Q: What does r²SCAN+U give for VP2O7 [Cc]?
A: The ΔH$_{f}$ is -2.37 eV per atom.

Q: What does DFT (PBE) give for BaAuTl [P-62m]?
A: The ΔH$_{f}$ is -0.56 eV per atom.

Q: What does DFT (r2SCAN) give for Ba2YFe3O8 [P4/mmm]?
A: The ΔH$_{f}$ is -2.53 eV per atom.

Q: What does r²SCAN+rVV10 give for NaMnCrTe2 [I-4m2]?
A: The ΔH$_{f}$ is -0.57 eV per atom.

Q: What does DFT (r2SCAN) give for LuCrSe3 [Cmcm]?
A: The ΔH$_{f}$ is -1.40 eV per atom.

Task: estimate the DFT (r2SCAN) result for RbLu2OF5 [I-4m2].
Answer: ΔH$_{f}$ -3.95 eV per atom

Task: estimate the DFT (r2SCAN) result for monoclinic Hg$_{3}$(AsO$_{4}$)I [No. 7].
Answer: ΔH$_{f}$ -0.73 eV per atom

Task: estimate the r²SCAN+rVV10 result for P [I4/mcm].
Answer: ΔH$_{f}$ 0.42 eV per atom
As measured, P (red, triclinic) has a formation enthalpy of -17.6 kJ/mol (298 K).

Q: What does r²SCAN+rVV10 give for orthorhombic Rb$_{2}$S$_{3}$ [No. 36]?
A: The ΔH$_{f}$ is -0.98 eV per atom.

Q: What does hybrid DFT (HSE06) give for monoclinic Cs$_{2}$Cu$_{4}$ClF$_{11}$ [No. 5]?
A: The ΔH$_{f}$ is -1.90 eV per atom.

Task: estimate the r²SCAN+rVV10 result for monoclinic Mn$_{2}$MoCl$_{7}$ [No. 5].
Answer: ΔH$_{f}$ -1.47 eV per atom

Q: What does hybrid DFT (HSE06) give for tetragonal KScTa$_{2}$O$_{7}$ [No. 119]?
A: The ΔH$_{f}$ is -3.03 eV per atom.

Task: estimate the r²SCAN+rVV10 result for monoclinic Tl$_{2}$Ag$_{2}$TeS [No. 6].
Answer: ΔH$_{f}$ -0.24 eV per atom

Q: What does DFT (r2SCAN) give for tetragonal KPt$_{2}$B$_{2}$ [No. 139]?
A: The ΔH$_{f}$ is -0.11 eV per atom.

Q: What does DFT (PBE) give for hexagonal HoLuPt [No. 189]?
A: The ΔH$_{f}$ is -0.92 eV per atom.

Task: estimate the DFT (PBE) result for HgMnCrF6 [P42/mmc].
Answer: ΔH$_{f}$ -2.11 eV per atom

Task: estimate the DFT (PBE) result for NbRh [P4/mmm].
Answer: ΔH$_{f}$ -0.42 eV per atom

Task: estimate the DFT (r2SCAN) result for orthorhombic LaNb$_{2}$O$_{6}$ [No. 51].
Answer: ΔH$_{f}$ -3.19 eV per atom

Q: What does DFT (r2SCAN) give for tetragonal Rb$_{3}$Mn$_{4}$F$_{12}$ [No. 123]?
A: The ΔH$_{f}$ is -2.97 eV per atom.

Q: What does r²SCAN+rVV10 give for PdCl2 [Imma]?
A: The ΔH$_{f}$ is -0.64 eV per atom.
In the lab, PdCl2 (phase not stated) shows a formation enthalpy of -180 kJ/mol (298 K).

Q: What does DFT (r2SCAN) give for Fe2SiO4 [Imm2]?
A: The ΔH$_{f}$ is -2.03 eV per atom.
Measurements on Fe2SiO4 (fayalite, Pnma) find a formation enthalpy of -1479.3 kJ/mol (298 K).

Task: estimate the DFT (r2SCAN) result for AuTl5S2 [I4/mcm].
Answer: ΔH$_{f}$ -0.28 eV per atom

Q: What does r²SCAN+rVV10 give for cubic BiPd$_{3}$O$_{4}$ [No. 223]?
A: The ΔH$_{f}$ is -0.72 eV per atom.

Q: What does hybrid DFT (HSE06) give for tetragonal NaTl$_{2}$LuF$_{6}$ [No. 87]?
A: The ΔH$_{f}$ is -2.98 eV per atom.

Q: What does r²SCAN+U give for monoclinic Ni$_{5}$O$_{4}$(AsO$_{4}$)$_{2}$ [No. 5]?
A: The ΔH$_{f}$ is -1.14 eV per atom.

Q: What does r²SCAN+U give for Ni6MnO7 [R-3m]?
A: The ΔH$_{f}$ is -1.33 eV per atom.

Q: What does DFT (PBE) give for cubic Y$_{4}$Pt$_{3}$ [No. 220]?
A: The ΔH$_{f}$ is -1.08 eV per atom.

Task: estimate the r²SCANh result for cubic Pb$_{2}$AlSbO$_{6}$ [No. 225].
Answer: ΔH$_{f}$ -1.83 eV per atom

Q: What does r²SCAN+rVV10 give for rhombohedral Ho$_{3}$ScS$_{6}$ [No. 148]?
A: The ΔH$_{f}$ is -2.33 eV per atom.

Q: What does r²SCAN+rVV10 give for RbMoRe2As3 [Pm]?
A: The ΔH$_{f}$ is -0.28 eV per atom.

Q: What does DFT (r2SCAN) give for monoclinic Rb$_{2}$Ni(PO$_{4}$)(OH) [No. 9]?
A: The ΔH$_{f}$ is -1.92 eV per atom.

Q: What does r²SCAN+U give for monoclinic TiTcO$_{4}$ [No. 14]?
A: The ΔH$_{f}$ is -2.52 eV per atom.